Computed values

| crystal | space group | case | experiment | functional | remark | result |
|---|---|---|---|---|---|---|
| Pd2InS3 | P-3m1 | P-for-S substitution, site fraction 1/18 | - | r2SCAN meta-GGA | - | a-axis length 7.177 angstrom; unit-cell edge length c 5.104 angstrom; mean dopant-site bond length (CN = 4) 2.454 angstrom; relative change in volume per atom -0.173 % |
| Rb6TeSe5 | P31m | - | - | r2SCAN meta-GGA | - | heat of formation -1.1 eV/atom |
| RuCoNi2 | P-6m2 | (11-20) slab, d_slab = 5.1 Å | - | BEEF-vdW | - | N(E) within ~0.2 eV of E_F 1.561 states/eV per atom; spin polarisation near the Fermi level -39.82 %; largest local magnetic moment (spin contribution) 1.916 μ_B |
| ordered Hg2NI0.75Cl0.25 | P-3m1 | - | - | SOGGA | - | heat of formation 0.2 eV/atom |
| In4AsSb3 | P-1 | neutral In-on-Sb antisite (site 2 of 2), 32-atom cell | - | DFT (PBEsol) | - | N(E) within ~0.4 eV of E_F 0.500 states/eV per atom |
| ScNbSi | I4/mmm | neutral Si vacancy defect, 30-atom simulation cell | - | r2SCAN meta-GGA | - | average outward breathing displacement of the defect's nearest neighbours 0.057 angstrom; maximum host-atom displacement 0.108 angstrom |
| double perovskite Sr2CeIrO6 | - | (010) slab, d_slab = 11.7 Å | - | MACE-MPA-0 (machine-learned potential) | - | surface energy γ 1.0 J/m^2 |
| Ba2AuN | R3m | (11-20) slab, d_slab = 7.9 Å | - | HSE06 hybrid DFT | - | surface energy γ 0.3 J/m^2 |
| BaRa3F8 | Pm-3m | - | - | r2SCAN meta-GGA | - | hole effective mass (harmonic mean over directions) 3.338 m_e; shear modulus (VRH average) 22.96 GPa; VRH-averaged elastic modulus E 60.70 GPa; mixing energy relative to RaF2 and BaF2 in the Fm-3m structure 2.340 meV per atom; Hill-averaged Poisson ratio 0.322; speed of sound (longitudinal, polycrystalline) 3.724 km/s |
| Cs2PdTeSe | Pmc2_1 | - | - | DFT (PBEsol) | - | electron effective mass m* 0.66 m_e |
| AgCu2GaS4 | Pmn2_1 | - | - | DFT-LDA | - | N(E) within ~0.4 eV of E_F 0.652 states/eV per atom |
| Zr4AuAg | P4/mmm | (110) slab, d_slab = 9.2 Å | - | r2SCAN+D3(BJ) | - | surface energy γ 2.1 J/m^2 |
| CdIn2SnAs4 | I-42m | Pb-for-Sn substitution, site fraction 1/4 | - | DFT-LDA | - | calculated HOMO-LUMO gap 0.000 eV |
| Pd5Al6 | C2/m | (110) slab, d_slab = 11.0 Å | - | r2SCAN meta-GGA | - | surface energy γ 1.7 J/m^2 |
| SrRh4Si3 | P4/mmm | neutral Si antisite on the Rh site, 32-atom simulation cell | - | DFT (PBEsol) | - | N(E) within ~0.4 eV of E_F 0.376 states/eV per atom |
| Nb4O5 | P4_2/nmc | Ru-for-Nb substitution, site fraction 1/16 | - | PET-OMat-S (machine-learned potential) | - | ΔE_sub 3.2 eV |
| V2Mn3CoSi2 | R3m | Pt-for-Co substitution, site fraction 1/4 | - | mBEEF | doubtful: it includes the strain energy of another functional's geometry | ΔE_sub 0.2 eV |
| YNiAlGa | Cmc2_1 | - | - | DFT (PBEsol) | - | v_t (polycrystal) 3.083 km/s; θ_D^el 396.7 K |
| CuC2N3 | Cmcm | Se-for-N substitution (next to 1 C), site fraction 1/24 | - | r2SCAN meta-GGA | - | total magnetic moment per cell 1 μ_B; largest local magnetic moment (spin contribution) 0.238 μ_B |
| CaF2 | P-62m | - | CaF2 (Fm-3m): band gap = 11.92 eV | HSE06 hybrid DFT | - | calculated largest energy gap near the Fermi level 9.301 eV; calculated HOMO-LUMO gap 9.301 eV |
| Mn5FeCo4 | P4/mmm | (110) slab, d_slab = 7.9 Å | - | optPBE-vdW | - | vacuum work function 4.9 eV |
| Ti3NbN | Pm-3m | neutral Nb interstitial, 35-atom cell, from the pure elements | - | optB88-vdW | doubtful: it includes the strain energy of another functional's geometry | defect formation enthalpy ΔH_f 4.6 eV |
| RbHgBr3 | C2/m | (001) slab, d_slab = 20.4 Å | - | N12-SX | - | CBM depth below vacuum 3.4 eV |
| Ca3Mg4 | P6_3/m | (0001) slab, d_slab = 13.6 Å | - | r2SCAN meta-GGA | - | N(E) within ~0.2 eV of E_F 0.774 states/eV per atom |